{"formula": "bare Ru(0001) versus 4H-SiC(0001), with one OH on each top Si atom", "case": "initial uptake of tricarbonyl(trimethylenemethane)ruthenium after the inhibitor aniline (100 Pa; a layer with a one-molecule gap in each cell wherever it stays), precursor at 10 Pa", "xc": "transition-state theory on optB88-vdW//r²SCAN+rVV10 (no better than guessing on published processes)", "remark": "r2SCAN+rVV10 missed its lab check on sticking probabilities; first steps on ideal surfaces, not a film's selectivity; this approach missed its lab check on selectivity; uptake on Ru(0001) may be too high; uptake on hydroxylated SiC may be too high", "log₁₀ of the uptake-rate ratio of Ru(0001) to hydroxylated SiC at 150 °C": 18.7, "log₁₀ of the uptake-rate ratio of Ru(0001) to hydroxylated SiC at 250 °C": 15.8, "log₁₀ of the uptake-rate ratio of Ru(0001) to hydroxylated SiC at 350 °C": 13.9}